Calculated properties

crystal; space group; system; experiment; theory; remark; result
Li2MgZrS4; P2/m; -; -; PET-MAD-S 1.6 (machine-learned potential); -; bulk modulus B 55 GPa
HfSnGeSiO₈; Imm2; -; -; LDA; -; reciprocal of the direction-averaged inverse hole effective mass 1.589 mₑ
CoPd; R-3m; (10-11) surface, 9.1 Å film; bulk Pd0.5Co0.5 (alloy): band gap = 0 eV (metallic, no gap); HSE06; -; calculated E_gap 0.00 eV
Ti3Cu; P4/mmm; neutral Ti vacancy (next to 12 Ti), 32-atom cell; -; HSE06; doubtful: the average over energy may be far from the value at the Fermi level itself, and can even change the other way; electronic density of states near the Fermi level (within about 0.4 eV) 0.780 states/eV per atom
MgNi₂Cu₃; C2/m; Pt(Cu) defect, 1 in every 18 substituted; -; PBEsol; -; "lattice parameter along the a axis 8.851 Å; b lattice parameter 5.114 Å; lattice parameter c 6.954 Å; average distance from the dopant site to its 12 nearest neighbors 2.598 Å; volume change per atom 0.962 %"
Sr2TiSnO6; Fm-3m; -; -; WC; -; formation energy -2.86 eV per atom
Mn₄Pd₅Ag; P4/mmm; -; -; LDA; "not the ground state; doubtful: it includes the strain energy of another functional's geometry"; formation energy 0.08 eV per atom
Cd₅Zn₂Se₇; R3m; Bi(Se) defect (site 3 of 7), 1 in every 21 substituted; -; TM; -; "net μ_spin per cell 1 μB; max. atomic spin moment ms 0.283 μB"
La₂ScZrAs₄; P2/m; neutral Vac(Sc) defect, calculated in a cell of 32 atoms; -; HISS; -; electronic density of states near the Fermi level (within about 0.4 eV) 0.126 states/eV per atom
BAs; -; slab model of the (110) surface, ≈12 Å thick, As → N substitution at the outermost As sites; -; HSE06; -; calculated E_gap 0.59 eV
TiMo4; R-3m; (10-11) surface, 11.0 Å film; -; r²SCAN; -; surface formation energy 3.41 J/m^2
Mg₂In₅Bi; Pbam; (100) face, d_slab = 16.9 Å; -; BEEF-vdW; doubtful: it includes the strain energy of another functional's geometry; surface formation energy 0.38 J/m^2